{"compound": "reaction Mo((CH3)3CN)2(N(CH3)2)2* → Mo(CH3C(CH2)(CH3)N)((CH3)3CN)(N(CH3)2)2* + H* on Si-terminated tetragonal MoSi2(112) precovered with 1.8 (CH3)3CN per nm²", "system": "1.65 nm² of surface per periodic cell", "method": "rev-vdW-DF2", "remark": "the surface itself rearranges", "r(C···H) of the scissile bond in the transition structure [angstrom]": 1.80, "imaginary frequency of the transition state (magnitude, rigid slab) [cm⁻¹]": 1029, "net atomic Bader charges summed over the adsorbate in the transition state [e]": -2.27, "zero-point vibrational energy correction to the forward reaction barrier [eV]": -0.18}